Compound, Space group, System, Functional, "Nearest-neighbor distance of Ag at the dislocation core, charge state -1 [Å]", Löwdin atomic charge of Ag at the dislocation core (defect charge state -1) [e], "Distance from the dislocation core center to the most stable site, q = -1 [Å]", ΔV/V (Voronoi) of its most favorable site in the clean core (q = -1) [%]
Ge, "Fd3̄m, cubic", "silver replacing germanium at the Shockley partial of 90° character, Burgers vector 1/6⟨112⟩, line along ⟨110⟩, glide plane (111), core structure: glide set, with the single-period reconstruction, one defect per 16.1 Å of line", r2SCAN, 2.49, 0.74, 1.3, -0.6